Calculated properties

When the recoil ejection of F from the surface of initially clean Al(111) with 29.0 F atoms added per nm² (kick along the outward normal to the F atom, which has 2 F-Al bonds to the surface and is outermost, 0.83 nm² cell at 0 K) is calculated with r2SCAN molecular dynamics (remark: not checked against measurements; the fragment may still share charge with the slab where its flight was stopped), the estimated asymptotic outward kinetic energy of F for an initial recoil energy of 10.41 eV is 0.12 eV.

We ran r2SCAN molecular dynamics on the recoil ejection of F from the surface of initially bare Mo(110), then modified (added F: 10.7 per nm²) (kick along the outward normal to the F atom, which has 2 F-Mo bonds to the surface and is outermost, 0.84 nm² cell at 0 K) (remark: not checked against measurements) and found that its estimated asymptotic outward kinetic energy of F for an initial recoil energy of 5.576 eV is 0.23 eV and its estimated asymptotic outward kinetic energy of F for an initial recoil energy of 7.602 eV is 2.26 eV.